Calculated properties

Calculations on the band of the antisymmetric N-H stretch of weakly hydrogen-bonded NH2 bonded to two Hf (2 modes per cell) at the reacting site after the step N-H* + HfCl4 → N-HfCl3* + HCl on aminated monoclinic HfO2(001), with 3.8 bridging NH2 and 3.8 bridging OH per nm² (1.1 nm² cell) with rev-vdW-DF2 (remark: not checked against measurements; the product may have lower forms) yield an integrated IR absorption intensity per cell, polarised along the surface normal of 0.2 km/mol.

With harmonic transition-state theory on r2SCAN+rVV10//rev-vdW-DF2, we obtain for the reaction CH3CH2I* → C2H5* + I* on Ru(0001) precovered with 1.3 hfac per nm² (1.59 nm² cell, hfac: hexafluoroacetylacetonate) (remark: the same calculation in rev-vdW-DF2 missed its lab check on clean surfaces' barriers; any barrier to entering the layer is left out; further bonds break past the saddle) a log₁₀ of the reaction probability per gas-surface collision at 300 °C, without blocking by the layer of 0.0.